Calculated properties

Q: What does r2SCAN on HSE06 geometries give for the As–Cl complex (As$_{\mathrm{Si}}$–Cl$_{\mathrm{C}}$) in 4H-silicon carbide (P6$_3$mc) (4H polytype, charge +1, spin 1/2, on the hexagonal site of C and the hexagonal site of Si, about Cs symmetry, nucleus: As with 3 C at 1.91 Å and 3 Si at 2.51 Å, part of the defect, 4.23 Å from the atom with the most spin)?
A: The ⁷⁵As nuclear quadrupole coupling constant is -210 MHz and the site spin magnetisation (Voronoi-cell integration) is 0.001 electrons.

Q: What does HSE06 ΔSCF on r2SCAN+rVV10 geometries give for a C atom (in C8H25N4Zr; bonded to 3 H and N; one of 8 alike) of reacted Zr(NMe2)4 (turned into C8H25N4Zr (with H from the slab, on O)) on silanol-terminated α-quartz SiO$_2$(0001) slab (geminal SiOH: 9.7 nm⁻²) (coverage 0.70 per nm²) (remark: not checked against measurements; other products may be lower)?
A: The C 1s core-level binding-energy shift relative to C bonded to 3 H and N in gaseous Zr(NMe2)4, averaged over 8 such atoms is -0.22 eV.

Task: estimate the RPBE result for Ta-for-W substitution at the (103)[010] symmetric tilt grain boundary in WSi$_2$ with the C11b structure (one solute atom per 1.00 nm²) (remark: not checked against measurements).
Answer: effect of solute on work of separation, per solute atom, Rice-Wang (positive = cohesion-enhancing, negative = embrittling), ground-state solute site on either fracture surface -0.24 eV

Task: estimate the rev-vdW-DF2 result for SiH$_4$* → SiH$_3$* + H* on CoSi(100) (Co/Si-terminated) with 1.3 nm⁻² of preadsorbed N,N'-diisopropylacetamidinate (1.56 nm² cell, iPr-amd: N,N'-diisopropylacetamidinate) (remark: this method missed its lab check on clean surfaces' barriers; the saddle has no imaginary mode on a rigid slab; the saddle is mainly another motion than the bond's breaking; the clean surface's value is doubtful; the clean surface's cell may differ in width).
Answer: TS energy shift, covered minus clean surface, gas-referenced -0.11 eV

Task: estimate the r2SCAN on HSE06 geometries result for the In–Sc complex (In$_{\mathrm{Hf}}$–Sc$_{\mathrm{Hf}}$) in monoclinic hafnium oxide (charge -1, spin 1/2, about C1 symmetry, nucleus: Sc with 7 O at 2.09 to 2.26 Å, part of the defect, 2.1 Å from the atom with the most spin) (remark: not checked against measurements; a lower, rearranged state exists).
Answer: scandium-45 quadrupole coupling constant (QCC) -14.0 MHz

Task: estimate the rev-vdW-DF2 result for the reaction Ru(CH2CHCHCH2)(PhEt)* → Ru(cyclo[C(CHCH3)CHCHCHCHCH])(CH2CHCHCH2)* + H* on Ru(0001) precovered with 5.0 O per nm² (1.59 nm² cell, PhEt: ethylbenzene).
Answer: C–H distance in the transition state, breaking bond 1.50 Å, absolute value of the transition-state imaginary frequency, frozen slab 844 1/cm, net Bader charge on the adsorbate in the activated complex -0.13 e and zero-point energy contribution to the forward activation barrier -0.09 eV

Q: What does transition-state theory on r2SCAN+rVV10 give for the reaction F* + SiMe3* → SiMe3F (ligand's removal by a reducing agent's fragment; following SiMe3F → SiMe3* + F*; the grafted Si is bonded to three W of the surface) on W(110) surface, no adsorbates or surface termination groups (1.13 nm² cell) (remark: not checked against measurements; the products lie above the transition state)?
A: The log k (base 10, s⁻¹), 100 °C is 2.6, the log k (base 10, s⁻¹), 200 °C is 4.9, the log k (base 10, s⁻¹), 300 °C is 6.3 and the log k (base 10, s⁻¹), 400 °C is 7.3.

Task: estimate the r2SCAN on r2SCAN+rVV10 geometries result for reacted InMe3 (split into CH3In (on N) and 2 × CH3 (on Si)) on bare β-Si3N4(10-10) (coverage 0.76 per nm²) (remark: other products may be lower).
Answer: ΔVL on adsorption with respect to the adsorbate-free substrate -1.29 eV

Q: What does PBEsol on HSE06 geometries give for a vanadium dopant on an In site in bixbyite indium oxide (charge 0, spin 1, on the In site with 6 O at a mean 2.19 Å, about C2 symmetry, nucleus: In with 6 O at 2.18 to 2.22 Å, 3.8 Å from the atom with the most spin, mean of 2 alike)?
A: The ¹¹⁵In nuclear quadrupole coupling constant is 146 MHz and the site spin magnetisation (Voronoi-cell integration) is 0.004 electrons.

Q: What does HSE06 on r2SCAN geometries give for an O atom (bonded to 1 In and 3 Ga; to 1 In and 2 Ga without the defect; 2.90 Å from the defect) at an O vacancy holding one H (charge -1; as H on metal; the missing O was bonded to 2 Ga; nearest metals Ga at 1.9 Å, Ga at 2.3 Å, Zn at 2.6 Å, Ga at 2.9 Å and Zn at 3.0 Å) in amorphous phase of In-Ga-Zn-O with 1:4:1 cation stoichiometry (remark: such values missed their lab check; a learned potential made the glass; metals trap two of the electrons, and in HSE06 such forms are almost never as stable as charge +1)?
A: The NQCC C_Q for ¹⁷O is -2.30 MHz.

Task: estimate the r2SCAN result for the S–O complex (S$_{\mathrm{Ge}}$–O$_{\mathrm{i}}$) in germanium (in its lowest form at each charge).
Answer: algebraically smallest eigenvalue of P$_{ij}$, the elastic dipole tensor, in the +1 charge state with E$_F$ at the valence-band edge (positive if the crystal expands) 1.9 eV, intermediate principal component of the defect elastic dipole in charge state +1, Fermi energy at the valence-band maximum, positive for a defect that expands the host 7.5 eV and largest elastic dipole eigenvalue at charge +1, Fermi energy at the valence-band maximum (positive if the lattice expands) 15.7 eV

Q: What does r2SCAN+rVV10 on r2SCAN geometries give for an added La atom in a-HfSiO$_4$ (charge +1, Fermi level at mid-gap, mean over cells' lowest sites) (remark: not checked against measurements; a learned potential made the glass; charge or spin leaves the guest in some cells)?
A: The E$_{sol}$ vs. bulk La is -3.48 eV and the solution energy relative to a free La atom is -7.70 eV.

Task: estimate the HSE06+D3(BJ)//r2SCAN+rVV10 result for a single Ag adatom on the bare anatase TiO$_2$(101) surface (remark: the same calculation in r2SCAN+rVV10 missed its lab check on metal adatoms; the program warned about an electronic state).
Answer: adsorption energy referenced to the isolated gas-phase atom (negative if bound) -0.910 eV

Q: What does r2SCAN+rVV10 give for the etch step F2(g) → F (on 1 Cu) + F (on 3 Cu), with the surface's Cu-Cu and Cu-Cu formed, and Cu-Cu and Cu-Cu parted (F2 breaking its F-F bond) on clean Cu$_2$O(111) (1.24 nm² cell) (remark: the surface is metastable, as it has a lower form)?
A: The energy of the highest occupied state of the initial slab, referenced to vacuum is -5.20 eV and the slab LUMO energy vs. vacuum before the reaction step is -4.31 eV.

Task: estimate the rev-vdW-DF2 result for RhCl(CO)$_2$* + O* → RhCl(CO)* + CO$_2$* on Rh(211) (7.5 O/nm² precoverage) (1.07 nm² cell) (remark: this method missed its lab check on clean surfaces' barriers; the layer rearranges into a higher form than its reference, and a lower one may exist; the barrier may be too high, as the path starts above the reactants' lowest state; the barrier may be too low, as DFT didn't follow the whole path).
Answer: energy barrier measured from the isolated adsorbed reactants 1.70 eV

Q: What does ωB97X-D3(BJ) give for the gas-phase conversion of YCl$_3$ to Y(SiCl$_3$)Cl$_2$ via silylation by SiHCl$_3$ with release of HCl?
A: The d(Y-Cl) for the reacting bond of reactant 1 is 2.43 Å, the Mayer bond order of the reacting Y-Cl bond in the first reactant is 1.02, the Hirshfeld partial charge on the Y atom of the first reactant is 0.87 e, the H–Si bond length (reacting bond, second reactant) is 1.47 Å and the H-Si Mayer BO (reacting bond, reactant 2) is 0.94.

Q: What does rev-vdW-DF2 give for the reaction Al(N(CH3)2)3* → Al(N(CH3)2)2* + N(CH3)2* on Al/Ni-terminated NiAl(110) precovered with 2.4 acac per nm² (1.64 nm² cell, acac: acetylacetonate)?
A: The Al–N distance in the transition state, breaking bond is 3.14 Å, the absolute value of the transition-state imaginary frequency, frozen slab is 71 1/cm, the net Bader charge on the adsorbate in the activated complex is -0.45 e and the zero-point energy contribution to the forward activation barrier is -0.05 eV.

Q: What does r2SCAN give for an O atom (bonded to 1 In, 2 Ga and 1 Zn; to 1 In, 1 Ga and 1 Zn without the defect; 2.65 Å from the defect) at interstitial H (charge -1; as H on metal; nearest metals Zn at 1.7 Å, Zn at 1.7 Å, Ga at 2.6 Å, Ga at 3.0 Å and Zn at 3.6 Å) in amorphous phase of In-Ga-Zn-O with 1:3:2 cation stoichiometry (remark: not checked against measurements; a learned potential made the glass; usually not the lowest form at this charge; without the cell's charged background, about 0.2 eV higher per unit of positive charge; with the core hole its sign may differ)?
A: The O 1s XPS binding energy shift (initial-state approximation) referenced to the mean of all O sites in the defect-free film is 0.10 eV and the initial-state contribution to the O 1s binding energy shift, referenced to the same atom with no defect present is 0.00 eV.

Q: What does HSE06 give for the Cu–Ga complex (Cu$_{\mathrm{Zn}}$–Ga$_{\mathrm{Zn}}$) in zinc oxide (in its lowest form at each charge) (remark: not checked against measurements)?
A: The formation energy change ΔE$_{form}$ of the defect in charge state 0 for a -1.5% hydrostatic change in cell volume is 14 meV, the formation energy change ΔE$_{form}$ of the defect in charge state 0 for a +1.5% hydrostatic change in cell volume is -19 meV, the E$_{form}$(ε$_{biax}$ = -2%) − E$_{form}$(ε$_{biax}$ = 0), (001) plane, q = 0 is -12 meV, the E$_{form}$(ε$_{biax}$ = +2%) − E$_{form}$(ε$_{biax}$ = 0), (001) plane, q = 0 is -28 meV, the formation enthalpy change of the defect in charge state 0 with uniaxial loading along [100] to -1% strain, preferred orientation is -4 meV and the formation enthalpy change of the defect in charge state 0 with uniaxial loading along [100] to +1% strain, preferred orientation is -9 meV.

Task: estimate the G0W0@ωB97X-D3(BJ)//ωB97X-D3(BJ) result for gaseous FeMe2 (name: dimethyliron) (remark: not checked against measurements).
Answer: binding energy of occupied level 1, counted from the highest, with levels of like energy grouped 9.1 eV, binding energy of occupied level 2, counted from the highest, with levels of like energy grouped 9.3 eV, binding energy of occupied level 3, counted from the highest, with levels of like energy grouped 10.4 eV, binding energy of occupied level 4, counted from the highest, with levels of like energy grouped 11.1 eV, binding energy of occupied level 5, counted from the highest, with levels of like energy grouped 12.1 eV and binding energy of occupied level 6, counted from the highest, with levels of like energy grouped 12.5 eV

Q: What does r2SCAN give for Be on Ga's site in zinc-blende GaP (F-43m) (charge -1, Td symmetry, local vibrational mode: the 3rd highest of 3, mostly of atoms other than the defect's Be, 3-fold degenerate, in a phonon gap)?
A: The fraction of the mode's kinetic energy on a P atom 2.22 Å from the defect's Be atom (largest fraction among 4 such atoms) is 0.12, the 2nd largest fractional contribution to the mode kinetic energy among the 4 P neighbours 2.22 Å away from the Be of the defect is 0.11, the kinetic energy fraction of the mode localised on the 3rd largest contributor of the 4 P neighbours at 2.22 Å from the defect Be is 0.11, the fraction of the mode's kinetic energy on a P atom 2.22 Å from the defect's Be atom (4th largest fraction among 4 such atoms) is 0.10, the mode kinetic energy fraction on the defect Be is 0.09 and the squared amplitude of the normalized mass-weighted eigenvector on a Ga atom close to the defect is 0.04.

Task: estimate the result of a mean-field microkinetic model on RPBE//rev-vdW-DF2 (worse than guessing on published processes) for thermal ALD of Cu on Cu(111) from [Cu(Me-amd)]2, then O2, then H2 (doses: 10 Pa for 2 s then 100 Pa for 10 s then 100 Pa for 10 s, with 5 s purges, Me-amd: N,N'-dimethylacetamidinate) (remark: this model missed its lab check; the precursor already loosens a ligand as it lands; the model has no sink for the precursor's carbon, so any that stays limits growth; saturation is unsure, as dense layers rebuild the surface; no growth of Cu, with solid Cu2O favoured; that may be false, as this functional puts deposition too far uphill).
Answer: net Cu growth per cycle at 100 °C 0.00 atoms/nm² and net Cu growth per cycle at 200 °C 0.00 atoms/nm²

Task: estimate the optB86b-vdW on r2SCAN geometries result for vacancy-assisted Mn migration in AlIr (Pm$\bar{3}$m) (on Al's site, paired with a vacancy of Al) (remark: not checked against measurements; activation energies built on it missed their lab check).
Answer: migration energy for three-dimensional diffusion 2.82 eV and highest transition-state energy among the impurity hops, referenced to the ground-state impurity–vacancy complex 2.82 eV

Q: What does r2SCAN give for Ge impurity in platinum dialuminide (Fm$\bar{3}$m) (rich limits set by the pure elements or spontaneous vacancies, ignoring other compounds) (remark: this method missed its lab check)?
A: The equilibrium activation energy for diffusion by the Al vacancy mechanism, relative to its most stable site (Pt-rich limit) is 2.13 eV and the equilibrium activation energy for diffusion by the Al vacancy mechanism, relative to its most stable site (Al-rich limit) is 5.23 eV.